First-principles data

reaction MoOCl4(g) → Mo(s) + 2 Cl2(g) + 1/2 O2(g); r2SCAN+rVV10//rev-vdW-DF2 (remark: this method missed its lab check, putting depositions too far uphill); electronic reaction energy 7.02 eV; reaction free energy with each gas at 1 bar (200 °C) 6.03 eV; reaction free energy with each gas at 1 bar (300 °C) 5.84 eV; reaction free energy with each gas at 1 bar (400 °C) 5.65 eV
reaction MoO2Br2(g) + 5 SiH2I2(g) → MoSi2(s) + SiBr2(g) + 2 SiO(g) + 5 H2(g) + 10 I(g); RPBE//rev-vdW-DF2 (remark: this method missed its lab check, putting depositions too far uphill); electronic reaction energy 18.53 eV; reaction free energy with each gas at 1 bar (200 °C) 12.25 eV; reaction free energy with each gas at 1 bar (300 °C) 10.98 eV; reaction free energy with each gas at 1 bar (400 °C) 9.72 eV
reaction Rh(EtCp)(cod)(g) + 81/2 O3(g) → Rh(s) + 15 CO2(g) + 81/2 O2(g) + 21/2 H2O(g), cod: 1,5-cyclooctadiene; r2SCAN+rVV10//rev-vdW-DF2 (remark: this method missed its lab check, putting depositions too far uphill); electronic reaction energy -155.69 eV; reaction free energy with each gas at 1 bar (200 °C) -172.26 eV; reaction free energy with each gas at 1 bar (300 °C) -175.85 eV; reaction free energy with each gas at 1 bar (400 °C) -179.35 eV
reaction Ru(acac)2(CO)2(g) + 2 Al(CH3)3(g) → Ru(s) + 2 Al(acac)(CH3)2(g) + 3/4 Hacac(g) + 1/4 CO2(g), Hacac: acetylacetone (enol), acac: acetylacetonate; RPBE//rev-vdW-DF2 (remark: this method missed its lab check, putting depositions too far uphill); electronic reaction energy -4.00 eV; reaction free energy with each gas at 1 bar (200 °C) -3.53 eV; reaction free energy with each gas at 1 bar (300 °C) -3.46 eV; reaction free energy with each gas at 1 bar (400 °C) -3.39 eV
reaction Ir(C2H4)2(acac)(g) + AlH3(N(CH3)3)(g) → Ir(s) + AlH2(acac)(g) + N(CH3)3(g) + 2 C2H4(g) + 1/2 H2(g), acac: acetylacetonate; optB88-vdW//rev-vdW-DF2 (remark: this method missed its lab check, putting depositions too far uphill); electronic reaction energy -1.50 eV; reaction free energy with each gas at 1 bar (200 °C) -3.49 eV; reaction free energy with each gas at 1 bar (300 °C) -3.86 eV; reaction free energy with each gas at 1 bar (400 °C) -4.24 eV
reaction Ti(CH3)2Cp2(g) + 7/2 [AlI3]2(g) + 17/2 H2(g) → Al3Ti(s) + 2 AlCp(g) + 2 Al(CH3)I2(g) + 17 HI(g); optB88-vdW//rev-vdW-DF2 (remark: this method missed its lab check, putting depositions too far uphill); electronic reaction energy 21.56 eV; reaction free energy with each gas at 1 bar (200 °C) 14.68 eV; reaction free energy with each gas at 1 bar (300 °C) 13.40 eV; reaction free energy with each gas at 1 bar (400 °C) 12.15 eV
reaction Ni(CH₂CHCH₂)₂(g) + 2/3 Si₃H₈(g) → NiSi₂(s) + 3 C₂H₂(g) + 14/3 H₂(g); rev-vdW-DF2 (remark: this method missed its lab check, putting depositions too far uphill); electronic reaction energy 4.66 eV; reaction free energy with each gas at 1 bar (200 °C) 0.35 eV; reaction free energy with each gas at 1 bar (300 °C) -0.40 eV; reaction free energy with each gas at 1 bar (400 °C) -1.17 eV
reaction 3 IrCp(CO)2(g) + 5/3 Si3H8(g) → Ir3Si5(s) + 3 CpH(g) + 6 CO(g) + 31/6 H2(g); r2SCAN+rVV10//rev-vdW-DF2 (remark: this method missed its lab check, putting depositions too far uphill); electronic reaction energy -2.62 eV; reaction free energy with each gas at 1 bar (200 °C) -8.32 eV; reaction free energy with each gas at 1 bar (300 °C) -9.42 eV; reaction free energy with each gas at 1 bar (400 °C) -10.51 eV